First-principles data

At the transition-state theory on rev-vdW-DF2//r2SCAN+rVV10 (no better than guessing on published processes) level, the initial uptake of TaCl5 with no inhibitor on bare Ru(0001) surface relative to amorphous SiO₂ with 4.1 OH nm⁻² (P_prec = 10 Pa) (remark: this method missed its lab check on sticking probabilities; first steps on ideal surfaces, not a film's selectivity; one patch of a glass that a learned potential made; the slab has a lower form; this approach missed its lab check on selectivity; uptake on Ru(0001) may be too high) shows an orders of magnitude by which uptake on Ru(0001) is faster than on SiO₂ at 250 °C of 0.4, an orders of magnitude by which uptake on Ru(0001) is faster than on SiO₂ at 400 °C of 0.8 and an orders of magnitude by which uptake on Ru(0001) is faster than on SiO₂ at 550 °C of 1.0.